| formula | symmetry | case | functional | result |
|---|---|---|---|---|
| LiNi8Ga3O16 (lithium nickel gallium oxide) | Pm, monoclinic | (001) face | r²SCAN | r²SCAN adsorption energy of OH 0.54 eV; r²SCAN adsorption energy of OOH 3.58 eV; E_ads(OH) − E_ads(OOH) (r2SCAN) -3.03 eV |
| Mg13Cu15Be5 | Cm | (001) surface | r²SCAN | r²SCAN adsorption energy of OH -1.62 eV; r2SCAN-calculated chlorine adsorption energy ΔE_Cl -1.87 eV; E_ads(Cl) − E_ads(OH) (r²SCAN) -0.24 eV |
| PdRuTe4 (palladium ruthenium telluride) | P21/c, monoclinic | slab: large | r²SCAN | r²SCAN adsorption energy of OH 0.47 eV; r²SCAN adsorption energy of OOH 3.65 eV; E_ads(OH) − E_ads(OOH) (r2SCAN) -3.19 eV |